PBEsol ΔSCF on r2SCAN+rVV10 geometries predicts that a surface Ti atom (bonded to 5 N, and to O of the adsorbate; level with the adsorbate-free surface's top heavy atom; one of 3 alike) beside reacted MeSO3H (split into CH3O2S (on Ti) and OH (on Ti)) on clean (100)-oriented TiN surface (coverage 0.86 per nm²) (remark: its lab check passed, but had no case like this; its calibration, in a metal, may not carry over; other products may be lower) has a core-level Ti 2p3/2 binding energy (from the Fermi level, calibrated to one measured line) of 455.11 eV.

ωB97M-V/C-PCM//B3LYP-D4 predicts that Si-H scission by HF (aq., Si(SiH₃)(OH)₂-H cluster for Si) (3 further explicit waters, etchant at 1 mol/L, associative path) (remark: this method missed its lab check) has a Gibbs energy of the reactant complex relative to the separated reactants (25 °C) of 19.0 kJ/mol, a Gibbs energy of the first transition state relative to the separated reactants (Si-F forms and H transfer, 25 °C) of 58.4 kJ/mol, a Gibbs energy of the intermediate relative to the separated reactants (adduct, 25 °C) of 51.0 kJ/mol, a Gibbs energy of the second transition state relative to the separated reactants (Si-H breaks and H transfer, 25 °C) of 66.1 kJ/mol and a Gibbs energy of the product complex relative to the separated reactants (25 °C) of -97.1 kJ/mol.